| Compound | Symmetry | Case | Method | Remark | Result |
|---|---|---|---|---|---|
| aqueous [Sc(C3H2O4)2(H2O)2]⁻ | - | octahedral, singlet, ligand bound by 4 carboxyl O; ligand, in any protonation state: malonate | B3LYP-D4/C-PCM with 12 explicit outer waters | - | mean scandium–carboxyl oxygen bond length 2.091 angstrom; mean Sc–O(H2O) bond length 2.147 angstrom; count of donated hydrogen bonds to outer-sphere water 4; total number of HBs accepted from the outer solvating waters 8 |
| bare Pd(111) slab | - | F atom (bonded to 2 Pd of the surface) of reacted ClF3 (split into Cl (on Pd) and 3 × F (on Pd)), coverage 0.95 × 10¹⁴ cm⁻² | r2SCAN+rVV10 | other products may be lower | smallest r(F–Pd) to a substrate atom 2.13 angstrom; maximum bond length r_max(F–Pd_surf) 2.14 angstrom; height above the topmost non-hydrogen atom of the adsorbate-free surface 1.5 angstrom |
| rutile magnesium fluoride | - | point defect Se_{F} | HSE | an unsure finite-size correction; the carriers may be the host's own; a charge may not be stable; the host's gap may be too narrow; not checked against measurements | trap level Et − Ev (5+/4+) 0.47 eV; trap depth Ec − Et (5+/4+) 8.99 eV |
| N on O's site near the interface of amorphous Al2O3 on amorphous In3GaZn2O8 | - | 0.1 Å into the amorphous In3GaZn2O8 from interface 1, at a site bonded to 1 Al + 1 Ga + 1 In | HSE | one site in one model; includes a wider rearrangement of the stack; not converged with the cell's size; its depth differs with its charge; this method missed its lab check | effective correlation energy U (negative for negative-U behavior), charge state +1 -0.97 eV |
| bare ZnO(10-10) in the wurtzite structure | - | ordered monolayer of the carboxylic acid C7H6O2 (R-COOH → RCOO* + H*, R = phenyl, H* on a surface anion), Γ = 3.98 molecules nm⁻², 2/cell | rev-vdW-DF2 | this kind of calculation missed its lab check; such tilts were far too large | average cant angle of the tails, measured from the surface normal 33 degrees |
| amorphous In-Ga-Zn-O (In:Ga:Zn = 2:1:3) | - | O atom (bonded to 2 In and 1 Zn; 2.86 Å from the defect) at interstitial H (charge -1; as H on metal; nearest metals In at 1.9 Å, In at 2.0 Å, In at 3.0 Å, Zn at 3.5 Å and Zn at 3.6 Å) | r²SCAN | not checked against measurements; a learned potential made the glass; usually not the lowest form at this charge; includes a lasting rearrangement of the glass; without the cell's charged background, about 0.2 eV higher per unit of positive charge; with the core hole its sign may differ | initial-state contribution to the O 1s binding energy shift from the average over O atoms in the defect-free film -0.66 eV; ΔEB(O 1s, initial state) with respect to the same site in the defect-free cell -0.12 eV |
| amorphous InGaZnO4 | - | In atom (neighbours O at 2.13, 2.14 and 2.32 Å; nearest metal Zn at 2.88 Å; 2.36 Å from the defect) with the most spin in its sphere at an O vacancy holding one H (charge 0; as H on metal; the missing O was bonded to 3 In and 1 Zn; nearest metals Zn at 1.8 Å, In at 2.2 Å, In at 2.4 Å, In at 2.4 Å and Ga at 3.7 Å) | LAK on r2SCAN geometries | a learned potential made the glass; it may ionize in a larger cell; this form is never the stable one in HSE06 | site-projected s spin magnetisation (PAW sphere) 0.210 electrons; p-projected spin density integrated over the atomic PAW sphere 0.065 electrons; d-orbital spin population in the atom's PAW sphere -0.007 electrons |
| SiF4 on hydroxylated β-phase Ga2O3(010), 5.8 terminal and 5.8 bridging OH per nm² | - | molecularly adsorbed at 0.73 per nm² | RPBE-D3//r2SCAN+rVV10 | not checked against measurements; a bond of the surface opens | adsorption energy (negative if bound) -1.25 eV |
| gaseous NHEt | - | name: ethylaminyl radical | binary-encounter-Bethe (BEB) theory on G0W0 levels//ωB97X-D3(BJ) | not checked against measurements | rate coefficient for ionization by electron impact (Maxwell–Boltzmann distribution, k_BT_e = 2 eV) 1.2e-16 m³/s; rate coefficient for ionization by electron impact (Maxwell–Boltzmann distribution, k_BT_e = 3 eV) 1.2e-15 m³/s; rate coefficient for ionization by electron impact (Maxwell–Boltzmann distribution, k_BT_e = 5 eV) 9.1e-15 m³/s; rate coefficient for ionization by electron impact (Maxwell–Boltzmann distribution, k_BT_e = 10 eV) 5.2e-14 m³/s |
| [Rh(NO3)(H2O)5]2+ in water | - | octahedral, singlet, ligand bound by 1 O; ligand, in any protonation state: nitrate | B3LYP-D4/C-PCM with no outer waters | - | r(O–H) for the most positive H 0.976 angstrom; zero point energy EZP 384.1 kJ/mol; CN of Rh 6 |
| shorted metal-ferroelectric-metal structure of Pca2_1 Hf0.5Zr0.5O2(001) with W(110) as top and bottom electrodes | - | 8 cation planes thick, ordered alloy, bcc W strained to fit the film, abrupt single-domain model, polarization relative to cubic fluorite, Ti replacing the metal in the top electrode's first plane, P pointing away from the top interface | PBEsol on r2SCAN+rVV10 geometries | not checked against measurements | shift of the top interface's electron barrier from the unmodified interface's -0.35 eV |
| the gas-phase dissociative electron attachment e⁻ + Si(nBu)F3 → Si(nBu)F2 + F⁻ | - | - | CCSD(T)//ωB97X-D3(BJ) | not checked against measurements | thermodynamic energy threshold E_thr at 0 K 3.78 eV |
| hexagonal lanthanum oxide | - | point defect Cu_{La}, charge -1, spin 1/2, about Cs symmetry, nucleus: Cu with 4 O at 1.93 to 2.12 Å and 2 La at 3.20 Å, part of the defect and with the most spin | PBEsol on HSE06 geometries | transition-metal guests' couplings missed their lab check; the orbital term is left out, and may be large | dipolar ⁶³Cu hyperfine coupling A_dip (A∥ = A_iso + 2A_dip) -202 MHz |
| vanadium-doped SiGe (F-43m) with a dopant concentration of 3.7×10²⁰ atoms/cm³ (1.56% of the silicon replaced) | - | periodically doped ordered alloy, neutral dopants in the -43m-symmetric configuration, cell held at the pristine r2SCAN size and shape | r²SCAN | not checked against measurements | ⟨dNN⟩ around V 2.458 angstrom; off-centre displacement of vanadium 0.00 angstrom; supercell magnetic moment per dopant atom 2.5 μ_B; mean bond distance between the atom to be replaced and its first neighbours in the perfect host crystal 2.402 angstrom |
| a 6-atom Sb cluster on α-cristobalite SiO2(101) with 2.4 OSiMe3 and 2.4 OH per nm² | - | lowest form found, unreacted with the surface | rev-vdW-DF2 | the same calculation in r2SCAN+rVV10 missed its lab check; an atom lies within the surface; may include a change of the surface itself; includes the cost of raising sunken adatoms to the surface | energy released per atom when isolated adatoms aggregate into the cluster (positive if exothermic) 2.23 eV; single-atom removal energy, referenced to an isolated adatom on the surface 2.67 eV |
| amorphous In-Ga-Zn oxide (In:Ga:Zn = 4:1:1) | - | O atom (neighbours Zn at 1.89 Å (which has 4 O), Zn at 1.96 Å (5 O), In at 1.98 Å (5 O); 2.5 Å from the defect) at an O vacancy with one H 3.7 Å away (charge -1; as H on metal; the missing O was bonded to 4 In; the metals nearest to the vacant site are Ga at 1.7 Å, In at 1.7 Å, In at 1.8 Å, In at 3.2 Å and Zn at 3.6 Å) | LAK on r2SCAN geometries | such values missed their lab check; a learned potential made the glass; it may ionize in a larger cell; metals trap two of the electrons, and in HSE06 such forms are almost never as stable as charge +1 | ¹⁷O quadrupole coupling constant (C_Q) -4.37 MHz; asymmetry parameter η of the electric field gradient tensor 0.80 |
| otherwise H-saturated 3C-SiC(001)-2×1 slab | - | reaction C2H4(g) → C2H4* (addition to dangling bonds; one C atom bonds to each site) at the two atoms of one dimer (bare Si and bare Si), 1.52 nm² slab cell | HSE06-D3(BJ)//r2SCAN+rVV10 | not checked against measurements; its electronic state is in doubt; one of the step's bonds has already formed | E_ads before reaction (negative = bound) -1.21 eV |
| subsurface interstitial N under the Al-terminated NiAl(100) surface | - | 1.5 N atoms/nm², most stable site 2.15 to 4.3 Å deep | rev-vdW-DF2 | - | vertical position of N above the clean surface's outermost atoms -4.13 angstrom; N–Ni nearest-neighbour distance 1.89 angstrom; N–Al nearest-neighbour distance 1.93 angstrom; q_Bader(N) -2.16 e |
| single zinc adatom at a close-packed step of Mo(110) | - | - | transition-state theory on RPBE with r2SCAN+rVV10's prefactor | the same calculation in r2SCAN+rVV10 missed its lab check on barriers | ledge-diffusion hop rate per path along the step bottom at 25 °C 4.4e+07 s⁻¹; ledge-diffusion hop rate per path along the step bottom at 100 °C 4e+08 s⁻¹; ledge-diffusion hop rate per path along the step bottom at 250 °C 4.9e+09 s⁻¹; ledge-diffusion hop rate per path along the step bottom at 400 °C 2e+10 s⁻¹ |
| bare GaAs(110) | - | etch step *GaF2 + HF(g) → *GaF2-F + H (on 1 As), where F is shared with Ga (HF splitting its H-F bond; once the site has reacted with 2 HF), 1.35 nm² cell | RPBE//r2SCAN+rVV10 | not checked against measurements; a barrierless path may exist; the molecule first splits at other atoms | energy barrier measured from an intermediate state 0.58 eV; transition state energy ETS referenced to the free reactants -0.07 eV; energy barrier for the reverse reaction, starting from an intermediate 0.57 eV |
| (10-10) facet of β-Si3N4, bare before replacement of 2 N by 3 O at 3.0 nm⁻² | - | recoil ejection of SiO3 from the surface, SiO3 (bridging ligands included) given a 27.13 eV kick normal to and out of the surface, 1 Si-N and 3 O-Si bonds to the surface, Si lying 1.04 Å below the top atom, 1.32 nm² lateral cell, 0 K, one MD run | r2SCAN molecular dynamics | - | net rise of the SiO3 over the first 6.58 fs 0.530 angstrom; net rise of the SiO3 over the first 13.52 fs 1.03 angstrom; net rise of the SiO3 over the first 22.25 fs 1.56 angstrom; net rise of the SiO3 over the first 31.61 fs 2.05 angstrom; net rise of the SiO3 over the first 42.15 fs 2.55 angstrom; net rise of the SiO3 over the first 52.75 fs 3.02 angstrom |
| F absorbed interstitially beneath the Si-terminated (10-11) surface of hexagonal MoSi2 | - | F in its lowest-energy position at 2.15–4.3 Å depth, 1.4 atoms nm⁻² | RPBE on rescaled rev-vdW-DF2 geometries | the same calculation in rev-vdW-DF2 missed its lab check on pure metals; metastable, as a structure with a displaced host atom lies lower | F absorption energy relative to gas-phase HF − ½ H2 (negative = exothermic) 3.93 eV; energy difference ΔE with respect to F at the surface adsorption site 4.94 eV |
| amorphous-phase In2O3 | - | O atom (bonded to 4 In at 2.09 to 2.35 Å), quenched sample no. 6, free of defects | HSE06 on r2SCAN geometries | such values missed their lab check; a learned potential made the glass | ¹⁷O quadrupole coupling constant (C_Q) -1.89 MHz |
| amorphous Ga-Zn oxide (Ga:Zn = 1:5) | - | Zn atom (bonded to 4 O at 1.92 to 2.01 Å), defect-free, quenched sample 4 | r²SCAN | such values missed their lab check; a learned potential made the glass; the sign means little, as η is near 1 | nuclear quadrupole coupling constant C_Q of ⁶⁷Zn -11.8 MHz; asymmetry parameter η of the electric field gradient tensor 0.92 |
| orthorhombic iridium monosilicide | Pnma | point defect Cl_{i}, alternative low-energy site, Cl coordinated by 2 Si and 3 Ir, 0.74 Å from the nearest ideal Si position, with host Si displaced off-lattice | r²SCAN | rough, from a coarse k-mesh | V_rel 18.9 Å3 |
| amorphous GaZnO_x (Ga/Zn = 2/1) | - | Ga atom (bonded to 4 O; 2.99 Å from the defect) at an O vacancy (charge +2; the missing O was bonded to 2 Ga and 1 Zn; nearest metals Zn at 1.9 Å, Ga at 1.9 Å, Ga at 3.0 Å, Zn at 3.3 Å and Ga at 3.5 Å) | r²SCAN | not checked against measurements; a learned potential made the glass; without the cell's charged background, about 0.2 eV higher per unit of positive charge; with the core hole its sign may differ | initial-state contribution to the Ga 1s binding energy shift from the average over Ga atoms in the defect-free film 0.23 eV; ΔEB(Ga 1s, initial state) with respect to the same site in the defect-free cell 0.38 eV |
| hexagonal ruthenium | P6_3/mmc | freestanding (10-10) thin film (t = 1.17 nm), 10-layer slab, Ru-terminated on both sides with an as-cut outer interlayer spacing of 0.78 Å, ordered Cl adlayer on the top surface at 8.7 atoms/nm², transport along [1-210] at 300 K | PBEsol on rescaled r2SCAN geometries | not checked against measurements; functionals differ widely on its moments; the adsorbed atoms are so close that they probably repel and overlap | ballistic conductance per unit width at E − EF = -0.2 eV 18.4 G₀/nm; ballistic conductance per unit width at E − EF = -0.1 eV 17.5 G₀/nm; ballistic conductance per unit width at E − EF = +0.1 eV 18.6 G₀/nm; ballistic conductance per unit width at E − EF = +0.2 eV 18.9 G₀/nm |
| O2* → 2 O* on the Si-terminated (112) surface of tetragonal WSi2 with 12.9 preadsorbed O atoms per nm² | - | simulation cell of 1.24 nm² in the surface plane | optB88-vdW//rev-vdW-DF2 | the same calculation in rev-vdW-DF2 missed its lab check on clean surfaces' barriers; the surface itself rearranges; the layer rearranges into a higher form than its reference, and a lower one may exist; may include a further rebuilding of the surface | reverse activation barrier from the separately adsorbed products 4.77 eV |
| CH3* dissociating into CH2* and H* on Al/Co-terminated CoAl (110) precovered with 7.7 CH3 per square nanometre | - | simulation cell of 0.91 nm² in the surface plane | optB88-vdW//rev-vdW-DF2 | the same calculation in rev-vdW-DF2 missed its lab check on clean surfaces' barriers | reverse activation barrier from the separately adsorbed products 0.36 eV; coverage-induced shift of the transition-state energy from its clean-surface value, both relative to the gas phase 1.02 eV |
| In_i near the a-HfO2/a-In3GaZn2O8 interface | - | depth 0.5 Å in amorphous HfO2 measured from interface 1, bonds to 5 O in the +3 charge state and to 5 O and 1 Zn in the +1 state | HSE | one site in one model; the defect moves or rebonds away from this site | net spin moment of the cell at charge +2 1 μ_B; d_min of the In atom (bond to O, q = +2) 2.035 angstrom; net atomic charge on the In atom from IAO population analysis, charge state +2 0.96 e; highest Hirshfeld atomic spin density, on Zn, q = +2 0.22 μ_B |
| hydroxylated monoclinic ZrO2(001), with 7.5 bridging OH per nm² | - | C atom (in C8H26HfN4; bonded to 3 H and N; one of 8 alike) of reacted Hf(NMe2)4 (turned into C8H26HfN4 (with H2 from the slab, on O)), coverage 0.93 per nm² | PBEsol ΔSCF on r2SCAN+rVV10 geometries | not checked against measurements; other products may be lower | core-level C 1s binding-energy shift relative to C bonded to 3 H and N in gaseous Hf(NMe2)4, a mean over 8 such atoms -0.11 eV |
| a-HfO2, initially bare, after adding HF at 2.5 nm⁻² | - | recoil ejection of OH from the surface, COM kick to OH along the outward normal, E_recoil = 8.592 eV, 3 O-Hf bonds to slab, group's O at depth 1.76 Å from topmost atom, A_cell = 1.19 nm², T = 0 K, one run | r2SCAN molecular dynamics | a learned potential made the glass | perpendicular kinetic energy E⊥ of OH at 5.58 fs 7.40 eV; perpendicular kinetic energy E⊥ of OH at 11.76 fs 5.32 eV; perpendicular kinetic energy E⊥ of OH at 19.24 fs 3.46 eV; perpendicular kinetic energy E⊥ of OH at 27.98 fs 2.31 eV; perpendicular kinetic energy E⊥ of OH at 36.98 fs 1.74 eV; perpendicular kinetic energy E⊥ of OH at 48.85 fs 1.44 eV |